beta-silicon nitride, P_N defect, charge +1, spin 1/2, on the N site with 3 Si at a mean 1.73 Å, about C3h symmetry, nucleus: N with 3 Si at 1.71 to 1.74 Å, 2.99 Å from the atom with the most spin, mean of 6 alike by PBEsol on HSE06 geometries (remark: this charge is never the stable one) -> a_iso(¹⁴N) 1.36 MHz, b(¹⁴N) in A∥ = a + 2b 0.77 MHz, quadrupolar coupling constant C_Q for nitrogen-14 -2.00 MHz, site spin magnetisation (Voronoi-cell integration) 0.013 electrons